Simulation summary

Within r²SCAN, trigonal CaCo5Mn2 in P-3m1 is found to have a ρ of 5.93 g/cm3, an energy above the convex hull of competing phases of 76 meV/atom, a cohesive energy Ec of 4.06 eV per atom and a N(EF) of 0.59 per eV per atom.